Calculated properties

[PBEsol] trigonal silver zinc titanium oxide Ag₂ZnTiO₄ (P-3m1, no. 164): ΔE_f = -1.4 eV/atom
[r2SCAN] rhombohedral gold indium iodide AuInI₄ (R-3m, no. 166) (remark: doubtful: it includes the strain energy of another functional's geometry): ΔE_f = -0.4 eV/atom
[PBE] tetragonal strontium aluminum titanium oxide SrAl₂TiO₆ (P4/mmm, no. 123) (remark: doubtful: it includes the strain energy of another functional's geometry): ΔE_f = -2.6 eV/atom
[PBE] trigonal vanadium tantalum molybdenum carbide VTaMoC₃ (P3m1, no. 156) (remark: doubtful: it includes the strain energy of another functional's geometry): ΔE_f = -0.3 eV/atom
[PBEsol] orthorhombic titanium molybdenum silicide TiMo₂Si₆ (C222, no. 21): ΔE_f = -0.6 eV/atom
[r2SCAN] monoclinic ordered In₀.₂Ga₀.₈Sb (Cm, no. 8): ΔE_f = -0.2 eV/atom
[PBE] orthorhombic magnesium zinc oxide Mg₂ZnO₃ (Immm, no. 71): ΔE_f = -2.3 eV/atom
[MACE-MPA-0 (machine-learned potential)] rock salt germanium carbide: ΔE_f = 1.2 eV/atom